Q: What does MEAM (force field) give for Al₃Co in Pm-3m (+3% uniaxial strain parallel to [111]) (remark: without LO-TO splitting)?
A: The highest phonon wavenumber at q = 0 (without LO–TO splitting) is 406 cm^-1.